DFT results

PET-OMat-S (machine-learned potential) run on Al2NP (P3m1, No. 156), ε_biax = +2.4% in the (0001) plane finished: energy difference ΔE with respect to the unstrained lattice = 10.63 meV/atom, average in-plane stress (tensile positive) = 4.511 GPa
MEAM (force field) run on face-centered cubic palladium, ε_biax = +1% in the (001) plane finished: energy difference ΔE with respect to the unstrained lattice = 1.248 meV/atom, average in-plane stress (tensile positive) = 1.323 GPa
GFN1-xTB (tight binding) run on GaAlAs2 (C222), -1.5% biaxial strain in the (010) plane finished: energy difference ΔE with respect to the unstrained lattice = 2.754 meV/atom, average in-plane stress (tensile positive) = -1.319 GPa
PBEsol run on NaMgBO3 (C2/c), -1% uniaxial strain along [100] finished: energy difference ΔE with respect to the unstrained lattice = 0.625 meV/atom, axial stress under uniaxial loading (tensile positive) = -1.961 GPa
rev-vdW-DF2 run on 2H-tungsten ditelluride (P63/mmc, No. 194), -4.5% equibiaxial strain in (0001), other strain components zero finished: energy difference ΔE with respect to the unstrained lattice = 59.21 meV/atom, average in-plane stress (tensile positive) = -8.787 GPa
LDA run on Mo2S2SeTe (P3m1), +2.4% biaxial strain in the (0001) plane finished: energy difference ΔE with respect to the unstrained lattice = 15.51 meV/atom, average in-plane stress (tensile positive) = 5.125 GPa
PET-OMat-S (machine-learned potential) run on SnPtSe4, 2D sheet, in-plane strain: -1.2%, biaxial finished: energy difference ΔE with respect to the unstrained lattice = 3.024 meV/atom, mean in-plane 2D stress (positive = tensile) = -0.987 N/m
PET-OMAD-S (machine-learned potential) run on Sc2GeSiO7 (Cm, No. 8), ε_biax = +1.6% in the (010) plane finished: energy difference ΔE with respect to the unstrained lattice = 4.134 meV/atom, average in-plane stress (tensile positive) = 3.506 GPa
RPBE+D3 run on GeSSe (P3m1, No. 156), ε_biax = -0.8% in the (0001) plane finished: energy difference ΔE with respect to the unstrained lattice = 1.524 meV/atom, average in-plane stress (tensile positive) = -1.275 GPa
PET-OMAD-S (machine-learned potential) run on Sc4InN5 (R-3m), +1.5% biaxial strain in the (0001) plane, other dimensions held finished: energy difference ΔE with respect to the unstrained lattice = 7.962 meV/atom, average in-plane stress (tensile positive) = 7.162 GPa
PBE+D3(BJ) run on WSSe (P-6m2, No. 187), ε_biax = -2.4% in the (0001) plane finished: energy difference ΔE with respect to the unstrained lattice = 19.71 meV/atom, average in-plane stress (tensile positive) = -7.145 GPa
PBEsol run on stannite Cu2CdSnSe4 (I-42m), +3% uniaxial strain along [110] finished: energy difference ΔE with respect to the unstrained lattice = 4.016 meV/atom, axial stress under uniaxial loading (tensile positive) = 1.843 GPa
CHGNet 0.3.0 (machine-learned potential) run on Zr3Co8Al (R3m, No. 160), -3.6% [0001] uniaxial strain finished: energy difference ΔE with respect to the unstrained lattice = 6.465 meV/atom, axial stress under uniaxial loading (tensile positive) = -4.439 GPa
PET-OMAD-S (machine-learned potential) run on LaAgPbSb (P4/nmm), +4.5% biaxial strain in the (110) plane finished: energy difference ΔE with respect to the unstrained lattice = 29.54 meV/atom, average in-plane stress (tensile positive) = 3.752 GPa
EAM (force field) run on Cu3Al (P4/mmm, No. 123), -3% [001] uniaxial strain finished: energy difference ΔE with respect to the unstrained lattice = 2.500 meV/atom, axial stress under uniaxial loading (tensile positive) = -2.179 GPa
PET-OMat-S (machine-learned potential) run on AuCdSn2 (P-3m1, No. 164), ε_biax = +1.5% in the (10-10) plane finished: energy difference ΔE with respect to the unstrained lattice = 2.040 meV/atom, average in-plane stress (tensile positive) = 0.776 GPa
PBE run on ordered Zr0.5Ti0.5O2 (Pmn21, No. 31), ε_biax = -1% in the (001) plane finished: energy difference ΔE with respect to the unstrained lattice = 1.081 meV/atom, average in-plane stress (tensile positive) = -0.900 GPa
SevenNet-0 (machine-learned potential) run on ordered SrHf0.5Ti0.5O3 (Amm2, No. 38), ε_biax = -2% in the (001) plane finished: energy difference ΔE with respect to the unstrained lattice = 10.37 meV/atom, average in-plane stress (tensile positive) = -6.347 GPa
PET-OMAD-S (machine-learned potential) run on Ca2LaCP (P4mm, No. 99), ε_biax = -1.5% in the (001) plane finished: energy difference ΔE with respect to the unstrained lattice = 2.325 meV/atom, average in-plane stress (tensile positive) = -1.025 GPa
PBE run on ordered Sc0.25Al0.25Ga0.5N (R3m, No. 160), +1.6% equibiaxial strain in (0001), other strain components zero finished: energy difference ΔE with respect to the unstrained lattice = 8.221 meV/atom, average in-plane stress (tensile positive) = 8.273 GPa
PET-MAD-S 1.6 (machine-learned potential) run on Hf2Mo2CN3 (P-6m2, No. 187), -3% [11-20] uniaxial strain finished: energy difference ΔE with respect to the unstrained lattice = 11.95 meV/atom, axial stress under uniaxial loading (tensile positive) = -11.65 GPa
rigid-ion Morse (force field) run on Zr3GeO8 (I-42m, No. 121), ε_biax = +1.6% in the (001) plane finished: energy difference ΔE with respect to the unstrained lattice = 10.59 meV/atom, average in-plane stress (tensile positive) = 9.298 GPa
PET-OMat-S (machine-learned potential) run on Mo3Fe3AlGe (Pm), +2.4% biaxial strain in the (010) plane finished: energy difference ΔE with respect to the unstrained lattice = 15.25 meV/atom, average in-plane stress (tensile positive) = 6.927 GPa
rigid-ion Morse (force field) run on TiSi2O6 (C2), +1% biaxial strain in the (100) plane, other dimensions held finished: energy difference ΔE with respect to the unstrained lattice = 0.524 meV/atom, average in-plane stress (tensile positive) = 0.565 GPa
PET-OMAD-S (machine-learned potential) run on platinum diselenide, 2D sheet, in-plane strain: +1.2%, biaxial finished: energy difference ΔE with respect to the unstrained lattice = 2.465 meV/atom, mean in-plane 2D stress (positive = tensile) = 0.827 N/m
PBEsol run on YFe2Si2 (I4/mmm, No. 139), +2% equibiaxial strain in (001), other strain components zero (remark: doubtful) finished: energy difference ΔE with respect to the unstrained lattice = 11.78 meV/atom
MACE-MPA-0 (machine-learned potential) run on tetragonal potassium hexabromostannate, ε_biax = +1.2% in the (001) plane finished: energy difference ΔE with respect to the unstrained lattice = 0.465 meV/atom, average in-plane stress (tensile positive) = 0.168 GPa
MACE-MPA-0 (machine-learned potential) run on SrCu2O2 (I41/amd, No. 141), ε_biax = -0.8% in the (001) plane finished: energy difference ΔE with respect to the unstrained lattice = 0.527 meV/atom, average in-plane stress (tensile positive) = -0.710 GPa
PET-OMat-S (machine-learned potential) run on Ta2NbGe6 (C222), +1% biaxial strain in the (010) plane finished: energy difference ΔE with respect to the unstrained lattice = 3.176 meV/atom, average in-plane stress (tensile positive) = 3.131 GPa
r2SCAN run on In2GaSb3 (Imm2, No. 44), +1.6% [010] uniaxial strain finished: energy difference ΔE with respect to the unstrained lattice = 1.512 meV/atom, axial stress under uniaxial loading (tensile positive) = 1.072 GPa
PBEsol run on SrHfCO (R3m, No. 160), ε_biax = -2.4% in the (0001) plane finished: energy difference ΔE with respect to the unstrained lattice = 17.14 meV/atom, average in-plane stress (tensile positive) = -8.073 GPa
PET-OMat-S+D3(BJ) (machine-learned potential) run on ordered In0.5Al0.5As0.5Sb0.5 (P3m1, No. 156), +0.5% [11-20] uniaxial strain finished: energy difference ΔE with respect to the unstrained lattice = 0.109 meV/atom, axial stress under uniaxial loading (tensile positive) = 0.271 GPa